## Si(110) covered with hydrogen except at the reacting site, band of the rock of SiH2 bonded to Cl and Si (mixed with the motion of the slab's own bonds; one mode per cell) at the reacting site before the step SiH2Cl* → SiH* + HCl(g) (at two bonded surface atoms (Si-SiH2Cl and Si-H)), 1.3 nm² cell
rev-vdW-DF2 results
remark: not checked against measurements
infrared intensity per cell for polarization perpendicular to the surface: 0.0 km/mol

## α-quartz SiO2(10-10) with 7.6 vicinal silanols per nm², band of the Si-O stretch of OH bonded to Si (mixed with the motion of the slab's own bonds; the lower in wavenumber of 2 such; 5 modes per cell), 1.3 nm² cell
rev-vdW-DF2 results
remark: not checked against measurements
infrared intensity per cell for polarization perpendicular to the surface: 19 km/mol

## β-Si$_3$N$_4$(0001) covered with NH$_2$ (6.0 nm⁻²) and NH (6.0 nm⁻²), band of the rock of NH2 bonded to two Si (one mode per cell) at the reacting site after the step N-MoCl4* + NH3 → N-MoCl3(NH2)* + HCl (earlier: MoCl5 binds at N-H and loses Cl as HCl; one surface proton had also moved), 1.5 nm² cell
rev-vdW-DF2 results
remark: not checked against measurements; the product may have lower forms; less sure, as it couples to atoms that were held
infrared intensity per cell for polarization perpendicular to the surface: 2.4 km/mol